Q: What does hybrid DFT (HSE06) give for Zn4BeS5 (I-4)?
A: The net magnetic moment μ is 0.0 Bohr magnetons per atom.

Task: estimate the DFT (r2SCAN) result for SnHg2Gd (P4/mmm).
Answer: maximum atomic magnetic moment μ_max 7.18 μ_B, saturation magnetic polarisation J_s 0.00 T, spin polarization ratio at the Fermi energy (absolute value) 0.00 % and energetic preference for ferromagnetism over the lowest-lying alternative ordering -25 meV per magnetic atom

Q: What does DFT (r2SCAN) give for the (010) surface of Sc7Ir2S2 (Imm2)?
A: The vacuum work function is 3.4 eV.

Q: What does DFT (r2SCAN) give for PbBa2GeO5 (P21)?
A: The theoretical band-gap energy is 3.3 eV.

Task: estimate the DFT (r2SCAN) result for HgY4S2 (Cmcm).
Answer: G-modulus 38 GPa and Young's modulus E 97 GPa

Q: What does DFT (r2SCAN) give for a (010) slab of columbite-type magnesium metavanadate (Pbcn)?
A: The E_surf is 0.7 J/m^2.

Task: estimate the DFT (r2SCAN) result for L12 Mn3Sb.
Answer: G-modulus 43 GPa and Young's modulus E 107 GPa

Task: estimate the r²SCAN+rVV10 result for Bi2Mg2Ca (P-3m1).
Answer: elongation of the equilibrium crystal shape 1.09, ECS flatness 1, proportion of the equilibrium particle surface occupied by the dominant facet type 88 %, area-weighted mean surface energy from the Wulff construction 0.533 J/m^2, 5 nm particle formation energy -0.560 eV atom⁻¹ and sphericity of the Wulff shape 0.84

Task: estimate the r²SCAN, against HSE06's band edges result for interstitial Fe in 2H-SiC (P63mc).
Answer: donor energy level below the bottom of the conduction band 1.27 eV, acceptor ionization energy 3.09 eV and depth of the defect's deepest level from the nearer band edge 1.28 eV

Task: estimate the r²SCAN0 result for VHf7O16 (P1).
Answer: theoretical band-gap energy 4.6 eV

Q: What does DFT-PBEsol give for a (100) slab of Ni7Si (Fm-3m)?
A: The E_surf is 2.6 J/m^2.

Q: What does hybrid DFT (HSE06) give for tetragonal germania (remark: or more)?
A: The smallest HSE06 direct gap between the first and second conduction bands near the band edge is 3 eV.

Q: What does DFT (r2SCAN) give for Hf(CN2)2 (Pbcn)?
A: The formation enthalpy is -0.6 eV atom⁻¹.

Task: estimate the r²SCAN+rVV10 result for Nb3W (Fm-3m).
Answer: cell volume per atom 17 Å³ per atom

Q: What does DFT (r2SCAN) give for Ni4YP2 (P42/mnm)?
A: The formation enthalpy is -0.9 eV atom⁻¹.

Q: What does hybrid DFT (HSE06) give for magnesium germanium phosphide (I-42d)?
A: The theoretical minimum direct band gap is 2.07 eV and the theoretical SOC-corrected band gap is 2.07 eV.
Experiment gives MgGeP2 (sphalerite, F-43m) a band gap of 2.0 eV.